r2SCAN+U run on Mn2Na3SbO6 in #12 finished: maximum local moment m_max = 4.26 Bohr magnetons, volume magnetization μ_0M = 0.00 T, ferromagnetic stabilization energy relative to the lowest competing magnetic order = -19 meV per magnetic atom
r2SCAN meta-GGA run on Nb3Rh in Pm-3n finished: bulk modulus = 214 GPa